DFT results

PBEsol gives Nb2ZrHfSe6Te2 in Pm (remark: doubtful: it includes the strain energy of another functional's geometry) an excess enthalpy over a mechanical mixture of Pm HfNbSe3Te and Pm ZrNbSe3Te of 2.791 meV per atom.